According to r²SCAN + T-matrix and Boltzmann transport, the hydrogen interstitial (H_{i}) in 4H-carborundum (No. 186) (polytype 4H, defect charge +1, defect conc. 1E20/cm3, excl. free-carrier scattering) (remark: this method missed its lab check on dopants that give free carriers; the defect's scattering is probably a little low; rough, as an atom is too loosely held to be harmonic) has an average inverse relaxation time for phonon-defect scattering at 2 THz of 0.21 ns⁻¹, an average inverse relaxation time for phonon-defect scattering at 3 THz of 2.3 ns⁻¹, an average inverse relaxation time for phonon-defect scattering at 4 THz of 140 ns⁻¹, an average inverse relaxation time for phonon-defect scattering at 6 THz of 48 ns⁻¹, an average inverse relaxation time for phonon-defect scattering at 8 THz of 26 ns⁻¹ and an average inverse relaxation time for phonon-defect scattering at 12 THz of 58 ns⁻¹.